Computed values

R-3m Sr2NBr(0001) on Fm-3m LiF(100) by r2SCAN+rVV10 with HSE06 band edges → valence-band edge of Sr2NBr above that of LiF 3.33 eV, conduction-band edge of Sr2NBr above that of LiF -5.64 eV
monoclinic MoO2(10-1)/Sb2Te2Se(0001) stack by r2SCAN+rVV10 → shortest distance across the interface 3.01 angstrom, interfacial dipole -0.0961 eV
Fd-3m Si(100) on P-31m SrSb2O6(10-12) by r2SCAN+rVV10 with HSE06 band edges → valence-band edge of Si above that of SrSb2O6 4.46 eV, conduction-band edge of Si above that of SrSb2O6 0.719 eV
KrF2(101)/CaZn2P2(10-11) stack by r2SCAN+rVV10 → ideal work of separation (W_sep) 5.40 J/m², shortest distance across the interface 1.60 angstrom, interfacial dipole 4.49 eV
film of Nb3Te(100) on ferroelectric orthorhombic ZrO2(100), coincidence cell 2 by r2SCAN+rVV10 with HSE06 band edges (remark: this method failed a lab check: a barrier's change between two metals on one substrate) → electron barrier height 0.902 eV, hole barrier height 4.60 eV
LaAlxY1−xO3 (x = 0.75)/NaNbxSb1−xO3 (x = 0.75) heterojunction grown on SrTiO3(001) by a dielectric-dependent hybrid + spin-orbit coupling → valence-band edge of LaAl0.75Y0.25O3 above that of NaNb0.75Sb0.25O3 0.00709 eV, computed band gap of LaAl0.75Y0.25O3 6.40 eV, computed band gap of NaNb0.75Sb0.25O3 3.75 eV
ψ-Au3In2 by r2SCAN meta-GGA → formation energy -0.22 eV atom⁻¹
Fm-3m Al(100) on Pm-3m AuZn(100) by r2SCAN+rVV10 → ideal work of separation (W_sep) 2.52 J/m², shortest distance across the interface 2.47 angstrom, work function difference (Al minus AuZn) -0.652 eV
Nb(100)/Al2TiO5(011) stack by r2SCAN+rVV10 → shortest distance across the interface 2.09 angstrom, interfacial dipole 0.164 eV
KY3F10 (space group Fm-3m) by evGW0 → computed E_gap 11.71 eV
δ-NbN(100)/CaS(100) stack by r2SCAN+rVV10 (remark: this method failed a lab check: work of separation) → ideal work of separation (W_sep) 0.815 J/m²
Ru(0001) coating on antifluorite-type Na2O(110) by r2SCAN+rVV10 with HSE06 band edges → electron barrier height 0.781 eV
Fm-3m Rh(100) on P21/c HfO2(10-1) by r2SCAN+rVV10 → shortest distance across the interface 2.02 angstrom, interfacial dipole 0.724 eV
P3m1 CuScS2(11-20) on Fm-3m PbS(110) by r2SCAN+rVV10 with HSE06 band edges → valence-band edge of CuScS2 above that of PbS -0.106 eV, conduction-band edge of CuScS2 above that of PbS 1.30 eV
VN(100)/Si(100) stack by r2SCAN+rVV10 → shortest distance across the interface 1.79 angstrom, interfacial dipole -1.09 eV
BaTe3(001)/InP(100) stack by r2SCAN+rVV10 → shortest distance across the interface 2.47 angstrom